Calculated properties

| Compound | Space group | experimental value | Theory | Result |
|---|---|---|---|---|
| Rb2LaYTe4 | P2/m | - | r2SCAN shifted to the HSE06 gap + spin-orbit coupling | refractive index at long wavelengths 2.44; electronic permittivity 5.95; refractive index at 589 nm 2.76; birefringence at long wavelengths 0.154; birefringence at 589 nm 0.293; onset of direct absorption at 1 per μm 2.48 eV |
| Ag3Bi3TiSe8 | No. 166 | - | r2SCAN shifted to the HSE06 gap + spin-orbit coupling | refractive index at long wavelengths 4.59; electronic permittivity 21.0; refractive index at 589 nm 4.94; birefringence at long wavelengths 0.960; birefringence at 589 nm 0.219; onset of direct absorption at 1 per μm 0.86 eV |
| hcp Ar | - | Ar (solid): electronic permittivity 1.66 (low-frequency optical dielectric constant of bulk solid); Ar (solid, Fm-3m): refractive index 1.29 (20 K) | r2SCAN+rVV10 shifted to the HSE06 gap | refractive index at long wavelengths 1.36; electronic permittivity 1.86; refractive index at 589 nm 1.37; birefringence at long wavelengths 0.000; birefringence at 589 nm 0.000; Abbe number 100 |
| V3Al | No. 225 | - | r2SCAN shifted to the HSE06 gap | refractive index at long wavelengths 6.00; electronic permittivity 36.1; refractive index at 589 nm 3.88; onset of direct absorption at 1 per μm 0.89 eV; calculated onset above band gap 0.00 eV; onset of direct absorption at 10 per μm 0.93 eV |